{"formula": "lanthanum hafnate pyrochlore", "case": "for T = 300 K", "xc": "DFT (r2SCAN)", "heat-carrier mean free path (median) [nm]": 25, "median heat-carrier speed [km/s]": 3.1, "median relaxation time of heat-carrying phonons [ps]": 6.0}
{"formula": "Ca3GeSe4", "sg": "Pmm2", "case": "at 300 K", "xc": "r2SCAN+rVV10", "heat-carrier mean free path (median) [nm]": 7.4, "median heat-carrier speed [km/s]": 2.1, "median relaxation time of heat-carrying phonons [ps]": 3.7}
{"formula": "cubic holmium nitride", "sg": "Fm-3m", "case": "for T = 300 K", "xc": "DFT (r2SCAN)", "heat-carrier mean free path (median) [nm]": 31, "median heat-carrier speed [km/s]": 2.7, "median relaxation time of heat-carrying phonons [ps]": 12}
{"formula": "orthorhombic nickel molybdate", "sg": "Cmcm", "case": "for T = 600 K", "xc": "r2SCAN+U", "heat-carrier mean free path (median) [nm]": 18, "median heat-carrier speed [km/s]": 2.9, "median relaxation time of heat-carrying phonons [ps]": 5.3}
{"formula": "rhombohedral P2TeSe6", "sg": "R3", "case": "for T = 300 K", "xc": "r2SCAN+rVV10", "heat-carrier mean free path (median) [nm]": 17, "median heat-carrier speed [km/s]": 1.5, "median relaxation time of heat-carrying phonons [ps]": 10}
{"formula": "cubic Cr4AlAuS8", "sg": "F-43m", "case": "for T = 600 K", "xc": "DFT (r2SCAN)", "heat-carrier mean free path (median) [nm]": 7.5, "median heat-carrier speed [km/s]": 2.4, "median relaxation time of heat-carrying phonons [ps]": 4.1}
{"formula": "CrSbS3", "sg": "Pnma", "case": "at 600 K", "xc": "r2SCAN+rVV10", "heat-carrier mean free path (median) [nm]": 7.6, "median heat-carrier speed [km/s]": 2.2, "median relaxation time of heat-carrying phonons [ps]": 4.0}
{"formula": "triclinic CuBaP2O7", "sg": "P-1", "case": "for T = 300 K", "xc": "DFT (r2SCAN)", "heat-carrier mean free path (median) [nm]": 12, "median heat-carrier speed [km/s]": 2.3, "median relaxation time of heat-carrying phonons [ps]": 4.9}
{"formula": "monoclinic CdMg5O6", "sg": "C2/m", "case": "for T = 600 K", "xc": "DFT (r2SCAN)", "heat-carrier mean free path (median) [nm]": 17, "median heat-carrier speed [km/s]": 4.4, "median relaxation time of heat-carrying phonons [ps]": 3.4}
{"formula": "KErTe2", "sg": "R-3m", "case": "at 300 K", "xc": "r2SCAN+rVV10", "heat-carrier mean free path (median) [nm]": 18, "median heat-carrier speed [km/s]": 1.4, "median relaxation time of heat-carrying phonons [ps]": 13}
{"formula": "orthorhombic CdSiN2", "sg": "Pna2_1", "case": "for T = 600 K", "xc": "DFT (r2SCAN)", "heat-carrier mean free path (median) [nm]": 160, "median heat-carrier speed [km/s]": 3.6, "median relaxation time of heat-carrying phonons [ps]": 36}
{"formula": "tetragonal Zn2GeS4", "sg": "I-42m", "case": "for T = 600 K", "xc": "DFT (r2SCAN)", "heat-carrier mean free path (median) [nm]": 71, "median heat-carrier speed [km/s]": 2.7, "median relaxation time of heat-carrying phonons [ps]": 22}
{"formula": "trigonal zinc sulfide", "sg": "P3m1", "case": "for T = 600 K", "xc": "DFT (r2SCAN)", "heat-carrier mean free path (median) [nm]": 120, "median heat-carrier speed [km/s]": 2.7, "median relaxation time of heat-carrying phonons [ps]": 44}
{"formula": "orthorhombic CdTmCsTe3", "sg": "Cmcm", "case": "for T = 300 K", "xc": "r2SCAN+rVV10", "heat-carrier mean free path (median) [nm]": 16, "median heat-carrier speed [km/s]": 1.3, "median relaxation time of heat-carrying phonons [ps]": 12}
{"formula": "monoclinic Ru3SrO9", "sg": "P2_1/m", "case": "for T = 300 K", "xc": "DFT (r2SCAN)", "heat-carrier mean free path (median) [nm]": 34, "median heat-carrier speed [km/s]": 3.2, "median relaxation time of heat-carrying phonons [ps]": 9.6}
{"formula": "orthorhombic Zr3Li14K2O14", "sg": "Immm", "case": "for T = 300 K", "xc": "DFT (r2SCAN)", "heat-carrier mean free path (median) [nm]": 23, "median heat-carrier speed [km/s]": 3.5, "median relaxation time of heat-carrying phonons [ps]": 5.9}